rSCAN gives a neutral O vacancy (site 4 of 6) in La3YO6 [P3m1] (30-atom cell, from the pure elements) (remark: doubtful: it includes the strain energy of another functional's geometry) a formation energy of 6.96 eV.
GGA-PBEsol predicts that monoclinic Al6As3P2Sb [Cm] has a mean electronic relative permittivity of 9.657 and a long-wavelength refractive index (mean over directions) of 3.108.
GGA-PBE gives cubic AgCuNiSn(110) [F-43m] (4.4 Å thick layer) a mean distance to the nearest neighbour of 2.616 Å, a distance between the film's outermost nuclei of 2.926 Å and a shortest distance between two atoms of 2.584 Å.
r²SCAN+rVV10 predicts that a neutral aluminum vacancy defect in rhombohedral ordered ScGa0.5Al0.5O3 [R3] (40-atom host supercell, chemical potentials taken from the elemental phases) has a formation energy of 12.93 eV.
LDA gives trigonal Al2InO6Sc(10-10) [P-3m1] (11.2 Å thick layer) an electron affinity of 4.26 eV.
PET-MAD-S 1.6+D3(BJ) (machine-learned potential) predicts that tetragonal ordered In0.5Al0.125Ga0.375Sb [I-4m2] has a formation energy of -0.19 eV/atom.
GGA-PBE gives trigonal PdPt2 [P-3m1] (remark: doubtful) a density of states within about 0.4 eV of the Fermi level of 1.571 states/eV per atom.
HSE predicts that alpha-quartz O2Si(10-10) (11.4 Å thick layer) (remark: doubtful: the cell's symmetry or starting geometry may have kept it from a lower structure) has an electron affinity of 4.25 eV. Measurements on O2Si (amorphous) find an electron affinity of 0.9 eV (300 K, approximate).